Computed values

| Formula | Symmetry | Functional | Result |
|---|---|---|---|
| Ca2BiO2(AsO4) | Cmc21 | DFT (r2SCAN) | polar well depth 52.1 meV atom⁻¹; polarisation switching energy barrier Eb 52.1 meV atom⁻¹ |
| MgBe3Si4N8 | P21, No. 4 | DFT (r2SCAN) | mean atomic volume 8.9 Å^3/atom |
| AcTaO4 | I41/a | DFT (r2SCAN) | net magnetization 0.00 μ_B/atom |
| Li2Al2SeSCl4 | C2 | an optimally tuned hybrid with spin-orbit coupling | theoretical bandgap 6.83 eV |